Compound; Space group; System; Method; Result
MgMnO3; R-3; -; r²SCAN; "modulus of rigidity (G) 102 GPa; E 258 GPa"
cubic strontium zirconium titanium oxide (Sr2ZrTiO6); Fm-3m; -; r²SCAN; E_f -3.5 eV per atom
quadruple perovskite YCu3Cr4O12; -; -; PBEsol+DMFT at 600 K, paramagnetic; "maximum DMFT instantaneous local moment √⟨m_z²⟩ 2.61 μ_B; largest long-lived local moment along one axis in paramagnetic DMFT 2.24 μ_B; DMFT band gap in the paramagnetic phase 0.0 eV"
MnNi3Ga; C2/c; (100) surface; r²SCAN; work function φ 4.7 eV
orthorhombic CaCo2Ni3 intermetallic; Cmmm; -; PBEsol+DMFT at 600 K with a fixed double counting, paramagnetic; "calculated paramagnetic-phase band gap from dynamical mean-field theory 0.0 eV; m*/m_band (DMFT) 2.32; Sommerfeld coefficient γ per formula unit from DMFT 90.9 mJ/(mol K²); maximum DMFT instantaneous local moment √⟨m_z²⟩ 1.61 μ_B; largest long-lived local moment along one axis in paramagnetic DMFT 0.95 μ_B"
orthorhombic thallium chromium oxide (TlCrO3); Pnma; (100) face; r²SCAN; surface energy γ 1.4 J m-2
MgNi4O8; R-3m; -; G0W0@HSE06; "G0W0/HSE06 lowest spin-allowed direct bandgap 2.65 eV; CBM spin splitting ΔE_CBM (G₀W₀/HSE06) 0.00 eV; G₀W₀(HSE06) fundamental gap 2.65 eV; exchange splitting of the valence band maximum from G0W0 on top of HSE06 0.00 eV"
monoclinic tin vanadium oxide (SnV3O9); Cc; -; r2SCAN+U; "density 3.28 g/cm3; E_hull (compound itself excluded from the hull) 38 meV/atom"